Computed values

## MoMn2Si [Fm-3m]
mBEEF results
V/N: 11.6 A^3/atom

## triclinic Ag4Zn2Si2Se3S5 [P1], ε = +4.5% along [100], all other strain components zero
DFT (PBEsol) results
remark: doubtful
mean clamped-ion dielectric constant: 7.357
long-wavelength refractive index n∞ averaged over polarisation directions: 2.712

## rhombohedral Ga4AlP3As2 [R3m]
r2SCAN meta-GGA results
remark: without LO-TO splitting
top zone-centre optical mode: 427 1/cm

## tetragonal SrCuCl4 [I4/mcm]
HSE06 hybrid DFT results
remark: not the ground state
isotropic shear modulus μ (Hill approximation): 12.68 GPa
E_VRH: 34.01 GPa
stiffness matrix element C11: 51.20 GPa
stiffness matrix element C12: 26.02 GPa
stiffness matrix element C13: 24.42 GPa
stiffness matrix element C33: 71.98 GPa

## orthorhombic BeGePAs [I2_12_12_1]
r2SCAN meta-GGA results
V/N: 18.6 A^3/atom

## orthorhombic InS (indium monosulfide) [Pnnm], +0.5% equibiaxial strain in (001)
HSE06 hybrid DFT results
computed band gap Eg: 2.20 eV
observed: unstrained InS (β, orthorhombic, Pnnm): band gap = 2.07 eV (indirect)

## trigonal ScY2LuO6 [P3m1]
SCAN+rVV10 results
remark: doubtful: it includes the strain energy of another functional's geometry
ΔEf: -3.90 eV/atom

## hexagonal InHBr2 [P6_3/mmc]
CAM-B3LYP results
computed min. direct gap: 4.718 eV

## LaAuZn2Ge [I4mm]
r2SCAN meta-GGA results
ΔEf: -0.65 eV/atom

## Hf3P4 [I-43d]
PET-OMat-S (machine-learned potential) results
K0: 132 GPa

## cubic LiCo2Si [Fm-3m], cell parameters taken from LiRh2Si
MACE-MPA-0 (machine-learned potential) results
remark: without LO-TO splitting
top zone-centre optical mode: 343 1/cm

## monoclinic ZnAsP [Cm]
DFT (PBEsol) results
density of states within about 0.2 eV of the Fermi energy: 0.329 states/eV per atom
⟨vF⟩: 8.826 10⁵ m/s

## tetragonal RhPd5 [P4/mmm]
DFT (PBEsol) results
min. optical phonon freq. at Γ (imag. as negative): 73.42 1/cm

## trigonal BaRhSbO6 [P312]
HISS results
computed band gap Eg: 2.42 eV

## monoclinic MgVO2 [C2/m], -1% [100] uniaxial strain
DFT (PBEsol) results
highest Gamma-point phonon wavenumber of the calculated cell: 571.2 1/cm
largest local spin magnetic moment μ_spin: 2.134 μB
strain energy: 0.821 meV/atom
uniaxial stress σ (positive in tension): -2.571 GPa

## tetragonal AuPdSn [P4/nmm], cell parameters taken from AuInSn
DFT (PBEsol) results
remark: doubtful: a control may not isolate what it is meant to, or may not be quite as described
density of states within about 0.2 eV of the Fermi energy: 0.618 states/eV per atom
direction-averaged Drude plasma frequency: 5.282 eV
Drude plasma frequency for light polarized in the basal plane: 5.188 eV
Drude plasma frequency for light polarized along c: 5.466 eV
direction-averaged ρλ: 11.68 10⁻¹⁶ Ω m²
ρ0λ within the basal plane: 11.29 10⁻¹⁶ Ω m²

## cubic HfIrSb [F-43m], cell parameters taken from TiIrSb
r2SCAN meta-GGA results
nearest-neighbor distance averaged over all atoms: 2.659 Å
⟨dNN⟩ (Hf site, 4-fold coordination): 2.659 Å

## ScLa2Y [P4/mmm]
PET-OMAD-S (machine-learned potential) results
remark: doubtful: it relaxed to a cell whose proportions differ from the given one's by over 8%
min. optical phonon freq. at Γ (imag. as negative): -78.71 1/cm

## tetragonal YZnSn2 [P4/nmm], +0.5% equibiaxial strain in (001)
HSE06 hybrid DFT results
V/N: 23.4 A^3/atom

## monoclinic Sr2ThLi2Se5 [C2/m], cell parameters taken from Sr2ThLi2S5
HSE06 hybrid DFT results
computed min. direct gap: 2.040 eV

## hexagonal NaSnAs [P6_3mc]
r2SCAN+D3(BJ) results
ΔEf: -0.43 eV/atom

## rhombohedral YCuOS [R-3m]
r2SCAN meta-GGA results
V/N: 15.4 A^3/atom

## monoclinic BaSrPtCl [P2_1/m]
MACE-MPA-0 (machine-learned potential) results
remark: without LO-TO splitting
top zone-centre optical mode: 116 1/cm

## YZrCu2Ga2 [P-6m2]
HSE06 hybrid DFT results
min. optical phonon freq. at Γ (imag. as negative): 83.40 1/cm